Ag8Y (I4/mmm)
functional: r2SCAN-L
density of states within about 0.2 eV of the Fermi energy: 0.422 states/eV per atom

BaO6W2 (C2/m), K on the Ba site (K(Ba)), site fraction 1/4
functional: GGA-PBEsol
substitution energy E_sub: 2.99 eV

chalcopyrite CuInS2, Se on the In site (Se(In)), site fraction 1/8
functional: N12
remark: doubtful: it includes the strain energy of another functional's geometry
substitution energy E_sub: 3.06 eV

GePt2Y(110) slab (Pnma), 7.6-Å-thick slab
functional: MS-PBEl
remark: doubtful: it includes the strain energy of another functional's geometry
specific surface energy: 1.32 J m-2

SSb3Sc5 (P63/mcm), In on the Sc site (In(Sc)) (8-fold site), 10% In-doped
functional: HSE03
density of states within about 0.4 eV of the Fermi energy: 0.576 states/eV per atom

AuO2Y (R-3m)
functional: r²SCAN
formation energy from the elements: -2.45 eV per atom

Ge5Sn (P21/m)
functional: GGA-PBEsol
density of states within about 0.4 eV of the Fermi energy: 0.069 states/eV per atom

Ba3In4Sr2(10-11) slab (P-3m1), 4.6-Å-thick slab
functional: GGA-PBEsol
specific surface energy: 0.52 J m-2

LiO3(100) slab (Imm2), 8.2-Å-thick slab
functional: MS1
vacuum work function: 5.36 eV

MnAl6 (Cmcm), Sb substituting for Al (site 1 of 3), 1 in 24
functional: r²SCAN
a: 7.475 Å
lattice constant b: 6.468 Å
c-axis lattice parameter: 8.824 Å
average nearest-neighbor distance at the 11-coordinate dopant site: 2.850 Å
relative change in volume per atom: 1.962 %

I4LiNa3 (Cmmm), Pb on the Na site (Pb(Na)) (site 2 of 2), site fraction 1/12
functional: evGW@r2SCAN
computed width of the largest electronic gap close to E_F: 2.975 eV
computed ε(lowest unoccupied) − ε(highest occupied): 2.613 eV

SSe2TeZn4 (Pm)
functional: GGA-PBEsol
formation energy from the elements: -0.60 eV per atom

CaSnO3 (P21/c), S substituting for O (next to 1 Sn), 1 in 24
functional: HSE
computed width of the largest electronic gap close to E_F: 3.431 eV
computed ε(lowest unoccupied) − ε(highest occupied): 3.431 eV
observed: undoped CaSnO3 (perovskite, Pnma): optical gap 4.44 eV

As4Au3Ba4Cu (Imm2)
functional: GAM
remark: doubtful: it includes the strain energy of another functional's geometry
E_mix (ref. BaCuAs and BaAuAs, both P63/mmc): 3.729 meV atom⁻¹

BeCrLa3S7 (P63), neutral vacancy on the S sublattice (V(S)) (site 3 of 3), 24-atom simulation cell
functional: r²SCAN
remark: not the ground state
computed ε(lowest unoccupied) − ε(highest occupied): 0.447 eV

mitrofanovite Pt3Te4
functional: HSE
density of states within about 0.4 eV of the Fermi energy: 0.264 states/eV per atom